ωB97M-V/SMD//B3LYP-D4 predicts that the aqueous In(OH)2(H2O)-NH2 + OH⁻ reaction (In–N cleavage, InN cluster model) (hydrolysis in 1 M etchant with 3 extra explicit solvent waters) (remark: this method missed its lab check; the metal has fewer neighbors than in many solids, so may react far more easily than its film; the metal may hold too few waters; ωB97M-V's barriers on metals are below measured ones) has a gas-phase electronic contribution to ΔG‡ at 25 °C of 27.1 kJ mol⁻¹, a continuum solvation term of the activation Gibbs energy ΔG‡ at 25 °C of 9.6 kJ mol⁻¹, a zero-point correction to the Gibbs free energy barrier at 25 °C of -4.6 kJ mol⁻¹, a thermal enthalpy term ΔH‡_therm of the Gibbs energy of activation at 25 °C of 1.2 kJ mol⁻¹ and an entropy term (-TΔS) of the free energy barrier at 25 °C of -5.4 kJ mol⁻¹.
RPBE//rev-vdW-DF2 gives the surface dissociation step Ti(NH3)Br4* + * → Ti(NH3)Br3* + Br* on N/Ti-terminated TiN(100) (remark: this method puts whole depositions too far uphill) a reaction energy with each species adsorbed separately of 0.45 eV.